Simulation summary

crystal, symmetry, functional, remark, formation energy per atom [eV/atom]
HfPb₂Si₃N₈, Pm, revPBE, doubtful: it includes the strain energy of another functional's geometry, -0.08